1. AlIr (space group Pm-3m, cubic), isolated [100] nanowire with a diameter of 0.83 nm, made, wire stoichiometry Al6Ir6, 12 atoms in the 1D unit cell, temperature 300 K, axial current flow: RPBE on rescaled r2SCAN geometries (remark: not checked against measurements) ballistic conductance at E − EF = -0.2 eV 6.07 G₀, ballistic conductance at E − EF = -0.1 eV 6.74 G₀, ballistic conductance at E − EF = +0.1 eV 6.23 G₀, ballistic conductance at E − EF = +0.2 eV 5.67 G₀
2. Pt (space group Fm-3m), free-standing 0.73 nm diameter [111] nanowire, 19 atoms per repeat, 300 K, current along the wire: r2SCAN on rescaled PBEsol geometries (remark: not checked against measurements) ballistic conductance at E − EF = -0.2 eV 5.16 G₀, ballistic conductance at E − EF = -0.1 eV 6.24 G₀, ballistic conductance at E − EF = +0.1 eV 5.82 G₀, ballistic conductance at E − EF = +0.2 eV 5.13 G₀
3. NbAs (space group I41md, tetragonal), isolated [100] nanowire with a diameter of 1.02 nm, made, wire stoichiometry Nb8As8, 16 atoms in the 1D unit cell, temperature 300 K, axial current flow: RPBE on rescaled r2SCAN geometries (remark: not checked against measurements; partly reconstructed from the ideal cut) ballistic Landauer conductance 2.54 G₀, ballistic electrical conductance divided by cross-section area 0.238 ×10¹⁵ S/m², ballistic conductance per area normalized to the bulk value 4.44, σ/σ_bulk in the constant relaxation time approximation with τ = τ_bulk 1.82, ratio of majority-spin to total ballistic conductance 52 %
4. Au (space group Fm-3m), free-standing 1.07 nm diameter [100] nanowire, 21 atoms per repeat, 300 K, current along the wire: RPBE on rescaled r2SCAN geometries (remark: not checked against measurements) ballistic conductance at E − EF = -0.2 eV 9.92 G₀, ballistic conductance at E − EF = -0.1 eV 10.0 G₀, ballistic conductance at E − EF = +0.1 eV 11.8 G₀, ballistic conductance at E − EF = +0.2 eV 11.2 G₀
5. MoSi2 (space group I4/mmm, tetragonal), isolated [100] nanowire with a diameter of 0.46 nm, made, wire stoichiometry Mo2Si2, 4 atoms in the 1D unit cell, temperature 300 K, axial current flow: r2SCAN (remark: not checked against measurements; magnetic here, unlike the bulk, perhaps spuriously; functionals differ widely on its moments; another spin state competes) ballistic Landauer conductance 1.78 G₀, ballistic electrical conductance divided by cross-section area 0.825 ×10¹⁵ S/m², ballistic conductance per area normalized to the bulk value 7.62, σ/σ_bulk in the constant relaxation time approximation with τ = τ_bulk 12.7, ratio of majority-spin to total ballistic conductance 28 %
6. Ni2Si (space group Pnma, orthorhombic), isolated [001] nanowire with a diameter of 0.64 nm, made, wire stoichiometry Ni14Si7, 21 atoms in the 1D unit cell, temperature 300 K, axial current flow: PBEsol on rescaled r2SCAN geometries (remark: not checked against measurements; very sensitive to the Fermi level) ballistic conductance at E − EF = -0.2 eV 3.50 G₀, ballistic conductance at E − EF = -0.1 eV 2.78 G₀, ballistic conductance at E − EF = +0.1 eV 3.46 G₀, ballistic conductance at E − EF = +0.2 eV 2.71 G₀
7. TaAs (space group I41md, tetragonal), isolated [110] nanowire with a diameter of 0.95 nm, made, wire stoichiometry Ta10As10, 20 atoms in the 1D unit cell, temperature 300 K, axial current flow: RPBE on rescaled r2SCAN geometries (remark: not checked against measurements; partly reconstructed from the ideal cut) ballistic conductance at E − EF = -0.2 eV 2.00 G₀, ballistic conductance at E − EF = -0.1 eV 2.03 G₀, ballistic conductance at E − EF = +0.1 eV 2.04 G₀, ballistic conductance at E − EF = +0.2 eV 1.54 G₀
8. AlRh (space group Pm-3m, cubic), isolated [100] nanowire with a diameter of 0.95 nm, made, wire stoichiometry Al8Rh8, 16 atoms in the 1D unit cell, temperature 300 K, axial current flow: PBEsol on rescaled r2SCAN geometries (remark: not checked against measurements) ballistic conductance at E − EF = -0.2 eV 8.86 G₀, ballistic conductance at E − EF = -0.1 eV 8.45 G₀, ballistic conductance at E − EF = +0.1 eV 6.44 G₀, ballistic conductance at E − EF = +0.2 eV 5.32 G₀
9. RhSi (space group Pnma, orthorhombic), isolated [001] nanowire with a diameter of 0.47 nm, made, wire stoichiometry Rh4Si4, 8 atoms in the 1D unit cell, temperature 300 K, axial current flow: PBEsol on rescaled r2SCAN geometries (remark: not checked against measurements; partly reconstructed from the ideal cut; gapped, so only thermal carriers conduct and the value is very unsure) ballistic Landauer conductance 0.0332 G₀, ballistic electrical conductance divided by cross-section area 0.0151 ×10¹⁵ S/m², ballistic conductance per area normalized to the bulk value 0.0631, σ/σ_bulk in the constant relaxation time approximation with τ = τ_bulk 0.0340
10. Ir (space group Fm-3m, cubic), isolated [110] nanowire with a diameter of 1.69 nm, made, 43 atoms/cell, 300 K, I ∥ wire axis: r2SCAN (remark: not checked against measurements; the k-mesh may miscount a channel) ballistic Landauer conductance 44.5 G₀, ballistic electrical conductance divided by cross-section area 1.53 ×10¹⁵ S/m², ballistic conductance per area normalized to the bulk value 0.761, σ/σ_bulk in the constant relaxation time approximation with τ = τ_bulk 0.447
11. Cu (space group Fm-3m, cubic), isolated [110] nanowire with a diameter of 0.48 nm, made, 4 atoms/cell, 300 K, I ∥ wire axis: PBEsol on rescaled r2SCAN geometries (remark: not checked against measurements) ballistic conductance at E − EF = -0.2 eV 2.97 G₀, ballistic conductance at E − EF = -0.1 eV 3.00 G₀, ballistic conductance at E − EF = +0.1 eV 3.00 G₀, ballistic conductance at E − EF = +0.2 eV 3.00 G₀
12. NiSi2 (space group Fm-3m), free-standing 1.02 nm diameter [110] nanowire, 24 atoms per repeat, as Ni8Si16, 300 K, current along the wire: r2SCAN (remark: not checked against measurements) ballistic conductance at E − EF = -0.2 eV 5.89 G₀, ballistic conductance at E − EF = -0.1 eV 5.79 G₀, ballistic conductance at E − EF = +0.1 eV 6.38 G₀, ballistic conductance at E − EF = +0.2 eV 6.28 G₀
13. TaP (space group I41md, tetragonal), isolated [100] nanowire with a diameter of 1.2 nm, made, wire stoichiometry Ta12P12, 24 atoms in the 1D unit cell, temperature 300 K, axial current flow: PBEsol on rescaled r2SCAN geometries (remark: not checked against measurements; functionals differ widely on its moments; another spin state competes; the k-mesh may miscount a channel) ballistic Landauer conductance 6.07 G₀, ballistic electrical conductance divided by cross-section area 0.419 ×10¹⁵ S/m², ballistic conductance per area normalized to the bulk value 8.22, σ/σ_bulk in the constant relaxation time approximation with τ = τ_bulk 3.36, fraction of the ballistic conductance carried by the more conductive spin channel 52 %
14. MoP (space group P-6m2, hexagonal), isolated [0001] nanowire with a diameter of 0.59 nm, made, wire stoichiometry Mo3P3, 6 atoms in the 1D unit cell, temperature 300 K, axial current flow: r2SCAN (remark: not checked against measurements) ballistic Landauer conductance 1.01 G₀, ballistic electrical conductance divided by cross-section area 0.287 ×10¹⁵ S/m², ballistic conductance per area normalized to the bulk value 0.391, σ/σ_bulk in the constant relaxation time approximation with τ = τ_bulk 0.502
15. AlMo3 (space group Pm-3n, cubic), isolated [100] nanowire with a diameter of 0.48 nm, made, wire stoichiometry Al2Mo4, 6 atoms in the 1D unit cell, temperature 300 K, axial current flow: r2SCAN (remark: not checked against measurements) ballistic conductance at E − EF = -0.2 eV 3.99 G₀, ballistic conductance at E − EF = -0.1 eV 4.00 G₀, ballistic conductance at E − EF = +0.1 eV 3.56 G₀, ballistic conductance at E − EF = +0.2 eV 3.46 G₀
16. AlRu (space group Pm-3m, cubic), isolated [100] nanowire with a diameter of 0.95 nm, made, wire stoichiometry Al8Ru8, 16 atoms in the 1D unit cell, temperature 300 K, axial current flow: RPBE on rescaled r2SCAN geometries (remark: not checked against measurements; functionals differ widely on its moments) ballistic Landauer conductance 13.0 G₀, ballistic electrical conductance divided by cross-section area 1.38 ×10¹⁵ S/m², ballistic conductance per area normalized to the bulk value 1.11, σ/σ_bulk in the constant relaxation time approximation with τ = τ_bulk 0.770, ratio of majority-spin to total ballistic conductance 47 %
17. Ru (space group P63/mmc), free-standing 1.21 nm diameter [2-1-10] nanowire, 23 atoms per repeat, 300 K, current along the wire: PBEsol on rescaled r2SCAN geometries (remark: not checked against measurements; functionals differ widely on its moments; its moments gain little, and may vanish with more k-points) ballistic Landauer conductance 21.4 G₀, ballistic electrical conductance divided by cross-section area 1.46 ×10¹⁵ S/m², ballistic conductance per area normalized to the bulk value 0.994, σ/σ_bulk in the constant relaxation time approximation with τ = τ_bulk 0.605
18. CoSi2 (space group Fm-3m, cubic), isolated [100] nanowire with a diameter of 0.42 nm, made, wire stoichiometry Co2Si4, 6 atoms in the 1D unit cell, temperature 300 K, axial current flow: RPBE on rescaled r2SCAN geometries (remark: not checked against measurements) ballistic Landauer conductance 1.63 G₀, ballistic electrical conductance divided by cross-section area 0.871 ×10¹⁵ S/m², ballistic conductance per area normalized to the bulk value 1.11, σ/σ_bulk in the constant relaxation time approximation with τ = τ_bulk 0.907, ratio of majority-spin to total ballistic conductance 91 %
19. Nb (space group Im-3m, cubic), isolated [111] nanowire with a diameter of 0.99 nm, made, 12 atoms/cell, 300 K, I ∥ wire axis: r2SCAN (remark: not checked against measurements; the relaxation wasn't fully converged; magnetic here, unlike the bulk, perhaps spuriously; functionals differ widely on its moments) ballistic Landauer conductance 9.73 G₀, ballistic electrical conductance divided by cross-section area 0.987 ×10¹⁵ S/m², ballistic conductance per area normalized to the bulk value 0.534, σ/σ_bulk in the constant relaxation time approximation with τ = τ_bulk 0.412, ratio of majority-spin to total ballistic conductance 43 %
20. Ta (space group Im-3m, cubic), isolated [100] nanowire with a diameter of 1.32 nm, made, 25 atoms/cell, 300 K, I ∥ wire axis: RPBE on rescaled r2SCAN geometries (remark: not checked against measurements; functionals differ widely on its moments) ballistic conductance at E − EF = -0.2 eV 22.8 G₀, ballistic conductance at E − EF = -0.1 eV 25.3 G₀, ballistic conductance at E − EF = +0.1 eV 22.7 G₀, ballistic conductance at E − EF = +0.2 eV 20.5 G₀
21. Mo (space group Im-3m, cubic), isolated [111] nanowire with a diameter of 0.86 nm, made, 10 atoms/cell, 300 K, I ∥ wire axis: RPBE on rescaled r2SCAN geometries (remark: not checked against measurements; functionals differ widely on its moments; the k-mesh may miscount a channel) ballistic Landauer conductance 10.6 G₀, ballistic electrical conductance divided by cross-section area 1.41 ×10¹⁵ S/m², ballistic conductance per area normalized to the bulk value 1.15, σ/σ_bulk in the constant relaxation time approximation with τ = τ_bulk 0.683
22. Al (space group Fm-3m, cubic), isolated [100] nanowire with a diameter of 2.11 nm, made, 88 atoms/cell, 300 K, I ∥ wire axis: r2SCAN (remark: not checked against measurements; the k-mesh may miscount a channel) ballistic Landauer conductance 47.4 G₀, ballistic electrical conductance divided by cross-section area 1.05 ×10¹⁵ S/m², ballistic conductance per area normalized to the bulk value 0.711, σ/σ_bulk in the constant relaxation time approximation with τ = τ_bulk 0.543
23. Co (space group P63/mmc), free-standing 1.27 nm diameter [2-1-10] nanowire, 30 atoms per repeat, 300 K, current along the wire: PBEsol (remark: not checked against measurements; a lower magnetic state may have been missed; the k-mesh may miscount a channel) ballistic Landauer conductance 21.0 G₀, ballistic electrical conductance divided by cross-section area 1.29 ×10¹⁵ S/m², ballistic conductance per area normalized to the bulk value 1.16, σ/σ_bulk in the constant relaxation time approximation with τ = τ_bulk 1.11, ratio of majority-spin to total ballistic conductance 41 %
24. Al2Cu (space group I4/mcm, tetragonal), isolated [001] nanowire with a diameter of 1.72 nm, made, wire stoichiometry Al52Cu26, 78 atoms in the 1D unit cell, temperature 300 K, axial current flow: RPBE on rescaled r2SCAN geometries (remark: not checked against measurements; the k-mesh may miscount a channel) ballistic Landauer conductance 12.4 G₀, ballistic electrical conductance divided by cross-section area 0.395 ×10¹⁵ S/m², ballistic conductance per area normalized to the bulk value 0.350, σ/σ_bulk in the constant relaxation time approximation with τ = τ_bulk 0.139